formula; symmetry; case; functional; remark; enthalpy of formation [eV atom⁻¹]
La3YNi14; R3m; -; r2SCAN+rVV10; doubtful: it includes the strain energy of another functional's geometry; -0.27
ZnCd2Hg4STe6; Cm; -; PBEsol; -; -0.27
PtCoRh4Al6; Amm2; -; PBEsol; -; -0.97
WMoSSe3; Pm; isolated sheet, 1 monolayer; LDA; doubtful: it includes the strain energy of another functional's geometry; -0.72
Cs2BaSrTe2F2; P4mm; -; SevenNet-0 (machine-learned potential); -; -2.09
MgZnGe3O8; Cm; -; LDA; doubtful: it includes the strain energy of another functional's geometry; -2.16
YSc2Te4; C2/m; -; HSE06; doubtful: it includes the strain energy of another functional's geometry; -1.51
K2Mg2Si2O7; P-31m; -; LDA; doubtful: it includes the strain energy of another functional's geometry; -2.97